Simulation summary

r²SCAN run on chalcopyrite lithium gallium telluride finished: density ρ = 4.59 g/cm^3, energy relative to competing phases = -30 meV atom⁻¹, cohesive energy = 2.98 eV/atom